Computed values

Na<sub>4</sub>BrCl<sub>3</sub> (space group Pm-3m); RPA@r2SCAN; E<sub>mix</sub> (ref. NaBr and NaCl, both Fm-3m) 9.621 meV/atom
Na<sub>2</sub>BrCl (space group P4/mmm); PET-MAD-S 1.6 (machine-learned potential); E<sub>mix</sub> (ref. NaBr and NaCl, both Fm-3m) 13.36 meV/atom